DFT results

crystal, space group, functional, calculated least direct gap [eV]
chalcopyrite NaPN2, I-42d, HSE06 hybrid DFT, 6.32